DFT results

Crystal  Space group  System  Theory  Remark  Result
YIr4B4  P42/n  r2SCAN-optimized geometry  LAK + Boltzmann transport with a constant mean free path  the same calculation in r2SCAN missed its lab check; so anisotropic that a polycrystal's value can lie far from the mean  apparent carrier density from the size of the mean Hall coefficient at 295 K 2.88 ×10²² cm⁻³; Hall mobility at 295 K per nm of mean free path 0.712 cm²/(V s)
(Al, F) co-doped rutile TiO2 with 1 Al replacing Ti and 1 F replacing O in 8 formula units  -  lowest-energy configuration found, (110) film under -2% biaxial strain, space group Cm  DFT (PBEsol)  not checked against measurements  lowest zone-center optical phonon (24-atom cell, no LO-TO splitting) 69 cm-1; highest zone-center optical phonon (24-atom cell, no LO-TO splitting) 847 cm-1